Simulation summary

fluorinated monoclinic HfO2(-111), with 18.3 F per nm², after adding 6.1 HF per nm², one impact of a neutral 25 eV Ar atom, normal incidence, impact parameters 1.12 Å to H (2.2 Å deep) and 0.58 Å to O (2.9 Å deep), slab at 0 K, depth measured from the topmost host atom, positive inward
functional: r2SCAN molecular dynamics
remark: the total energy wasn't well conserved; one trajectory, not a mean
potential energy gain after 36.7 fs: 0.93 eV
potential energy gain after 42.7 fs: 4.23 eV
potential energy gain after 48.3 fs: 7.99 eV
potential energy gain after 81.4 fs: 10.55 eV
potential energy gain after 158.7 fs: 14.33 eV
potential energy gain after 224.4 fs: 9.28 eV

α-cristobalite SiO2(101) surface with 4.9 single silanol groups per nm², Ir atom (in C6H8Ir; bonded to 4 C, and to O of the surface) of the adsorbed product of the step O-H* + Ir(MeCp)(chd) → O-Ir(chd)* + MeCpH (chd = 1,3-cyclohexadiene), adsorbed at an areal density of 0.61/nm²
functional: r2SCAN on r2SCAN+rVV10 geometries
remark: the product may have lower forms
Ir Bader charge (ground state): 0.53 e
net Bader charge of the core-ionized iridium atom, core-hole charge included: 0.60 e
Bader electrons gained by the adsorbate upon core-hole creation (overestimates the charge transfer): 0.20

H-terminated Ge(111), reaction SiH3CH3(g) + H* → SiH2CH3* + H2(g) (exchange with a surface group; the two bonds swap partners) at a surface Ge atom, surface cell area 1.25 nm²
functional: HSE06-D3(BJ)//r2SCAN+rVV10
remark: not checked against measurements
activation barrier from the adsorbed state: 2.26 eV
E_TS relative to separated reactants: 1.98 eV
energy barrier of the reverse surface reaction, from adsorbed products: 2.51 eV
effective energy barrier including the desorption step (largest climb from any state to any later state): 2.26 eV

monoclinic HfO2(001) on amorphous SiO2, O atom (bonded to 1 Si at 1.61 Å and 1 Hf at 2.00 Å with an angle of 130°; 4.9 Å from the defect's centre; 0.8 Å into the amorphous SiO2 from the interface) at an O vacancy with added 2 H (charge +2; 0.1 Å into the monoclinic HfO2 from the interface) in a stack
functional: HSE
remark: one small model of the interface
IAO partial charge on O in the ground state: -0.84 e

polar o-phase (Pca21) ZrO2 (101) film with 8 layers of metal ions and vacuum on both sides, peroxide-type oxygen adsorption on both sides, 1 O per side per 37 Å² cell, polar c-axis
functional: r2SCAN+rVV10
remark: not checked against measurements; it may have no barrier to the lower form; only metastable
average bond length in cation layer 1 from the positive polar surface: 2.086 Å
average bond length in cation layer 2 from the positive polar surface: 2.123 Å
average bond length in cation layer 3 from the positive polar surface: 2.138 Å
average bond length in cation layer 4 from the positive polar surface: 2.125 Å
average bond length in cation layer 5 from the positive polar surface: 2.126 Å
average bond length in cation layer 6 from the positive polar surface: 2.138 Å

Ag (Fm-3m), In on Ag's site next to a vacancy of Ag, in the lowest form on its migration path
functional: r²SCAN
remark: a rival form or path lies close; the same calculation in PBEsol missed its lab check
minimum principal component of the elastic dipole tensor (positive = expansive): -1.3 eV
median of the three elastic dipole tensor eigenvalues (positive when the crystal tends to expand): -1.1 eV
highest principal component of the elastic dipole tensor, P_max (positive for expansion of the host): -0.7 eV

amorphous Ga-Zn-O with Ga:Zn = 1:2, nearest metal to an H on metal at an O vacancy holding one H (charge -1; with two electrons trapped on metals)
functional: r2SCAN ΔSCF
remark: not checked against measurements; a learned potential made the glass; without the cell's charged background, about 0.2 eV higher per unit of positive charge; some sites may ionize in a larger cell; some sites include a lasting rearrangement of the glass; most sites are probably less stable than at charge +1
mean Ga 2p core-level binding-energy shift over 10 Ga sites (relative to the Ga mean in the defect-free film): -0.09 eV
lowest Ga 2p binding energy shift among 10 Ga sites with respect to the Ga average in the defect-free film: -0.60 eV
highest Ga 2p core-level shift among 10 Ga sites, relative to the mean Ga 2p binding energy of the defect-free film: 0.67 eV
mean Zn 2p core-level binding-energy shift over 13 Zn sites (relative to the Zn mean in the defect-free film): -0.03 eV
lowest Zn 2p binding energy shift among 13 Zn sites with respect to the Zn average in the defect-free film: -0.27 eV
highest Zn 2p core-level shift among 13 Zn sites, relative to the mean Zn 2p binding energy of the defect-free film: 0.28 eV

amorphous In-Ga-Zn oxide (In:Ga:Zn = 1:1:4), O atom (bonded to 1 In and 2 Zn; to 2 In and 2 Zn without the defect; 1.54 Å from the defect) at interstitial H (charge -1; as a hydroxyl; nearest metals Zn at 2.3 Å, Zn at 2.5 Å, Zn at 2.5 Å, Zn at 2.6 Å and Zn at 2.9 Å)
functional: LAK on r2SCAN geometries
remark: such values missed their lab check; a learned potential made the glass; metals trap two of the electrons, and in HSE06 such forms are almost never as stable as charge +1; includes a lasting rearrangement of the glass
nuclear quadrupole coupling constant C_Q of ¹⁷O: 2.30 MHz